First-principles data

Calculations on an ordered alloy with Pd on 1 of 16 Ru sites in Ru (P63/mmc) (neutral Ru15Pd cell of symmetry P-6m2, in tension along [0001], other stresses relaxed) with r2SCAN (remark: not checked against measurements; run without spin, though a magnetic state lies lower at the highest stress; earlier instabilities weren't tested; the pure host has one before its peak) yield an ideal tensile strength (first maximum of the true stress) of 35.7 GPa, a nominal tensile strain at the stress maximum of 12.5 % and a solute-induced relative change in the host's ideal strength in tension of -21.5 %.